Computed values

InAuNi [Imma, No. 74] / WC / ΔH_f: -0.06 eV/atom
Y₃Sc₄Te [Cmmm, No. 65] / DFT (PBEsol) / ΔH_f: 0.12 eV/atom
In₄SbAs₃Si₄S₄ [R3m, No. 160] / DFT-LDA (remark: doubtful: it includes the strain energy of another functional's geometry) / ΔH_f: -0.11 eV/atom
Al₄Ni₂CoRu [Amm2, No. 38] / DFT (PBEsol) / ΔH_f: -0.67 eV/atom